First-principles data

At the rev-vdW-DF2 level, an indium substitutional on ruthenium (In_Ru) (14-fold site) in Al4NiPtRu2 (space group P4mm) (1 in 8) (remark: doubtful: it includes the strain energy of another functional's geometry) shows a substitution energy of 1.83 eV.
At the DFT (r2SCAN) level, Ni substituting for Cu (next to 1 Co, 1 Cu and 6 Sn) in CoAu2Cu3Sn6 (space group P3m1) (1 in 9) shows a substitution energy of -0.39 eV.
At the SevenNet-l3i5+D3(BJ) (machine-learned potential) level, a bismuth substitutional on tellurium (Bi_Te) in Cl2Mg2Te (space group R-3m) (1 in 7) shows a substitution energy of 1.96 eV.
According to DFT-PBEsol, an arsenic substitutional on selenium (As_Se) in Ba2O2SeTeZn2 (space group P3m1) (1 in 4) has a substitution energy of 2.14 eV.
At the DFT-PBEsol level, H substituting for O in Ba3SiO (space group Imma) (1 in 6) shows a substitution energy of 4.87 eV.
According to DFT (r2SCAN), a lithium substitutional on silver (Li_Ag) in AgIn2Nb (space group P4/mmm) (1 in 8) has a substitution energy of -0.43 eV.
At the rVV10 level, an aluminum substitutional on tungsten (Al_W) (next to 6 Se) in NbS2Se6W3 (space group Imm2) (1 in 6) shows a substitution energy of 2.25 eV.
According to DFT (r2SCAN), a lutetium substitutional on yttrium (Lu_Y) (next to 3 P and 3 Te) in P3SeTe4Y8 (space group R-3m) (1 in 16) has a substitution energy of 0.38 eV.
According to PET-OMAD-S (machine-learned potential), a mercury substitutional on indium (Hg_In) in In2Pt (space group Fm-3m) (1 in 16) has a substitution energy of 0.68 eV.
At the PET-OMat-S (machine-learned potential) level, a chromium substitutional on ruthenium (Cr_Ru) in Al3Ru2 (space group I4/mmm) (1 in 10) shows a substitution energy of 1.45 eV.
At the DFT-PBEsol level, an indium substitutional on gold (In_Au) in Ag3AuSc2 (space group P4mm) (1 in 4) (remark: doubtful) shows a substitution energy of 0.81 eV.
At the DFT-PBEsol level, a tin substitutional on aluminum (Sn_Al) (8-fold site) in Al3Pd5 (space group Pbam) (1 in 12) shows a substitution energy of 1.37 eV.